Simulation summary

DFT-HSE06 predicts that MgHf2C in R3m has a cell volume per atom of 18.3 Å^3/atom.
rev-vdW-DF2 gives trigonal ScAuP₂Se₆ in #163 a ΔEf of -0.43 eV atom⁻¹.